First-principles data

## CaAu2In4 (Cmmm)
r2SCAN results
E_form: -0.38 eV atom⁻¹

## HfTi2B6 (P6/mmm)
r2SCAN results
E_form: -1.08 eV atom⁻¹

## Ti2W4Al3C3 (C2/c)
r2SCAN results
E_form: -0.35 eV atom⁻¹

## Pt3In2Sn (Cmcm)
r2SCAN results
E_form: -0.63 eV atom⁻¹